DFT-HSE06 gives trigonal MgNi2F6 in P-31m a theoretical minimum direct band gap of 6.26 eV.
DFT-HSE06 gives cassiterite (stannic oxide) a theoretical minimum direct band gap of 2.93 eV, a theoretical density of 6.94 g/cm3 and a decomposition energy (negative if stable) of -458 meV/atom. When SnO2 (P42/mnm) is measured, the band gap is 3.5 eV (approximate) and the density is 7 g/cm³ (cassiterite, synthetic).
DFT-HSE06 gives MnTaNbO6 in P21212 a theoretical minimum direct band gap of 3.87 eV, a theoretical density of 6.64 g/cm3 and a decomposition energy (negative if stable) of -1 meV/atom.
DFT-HSE06 gives monoclinic Ba2O(SO4) in P21/c a theoretical minimum direct band gap of 4.98 eV and a theoretical fundamental gap including spin–orbit effects of 4.97 eV.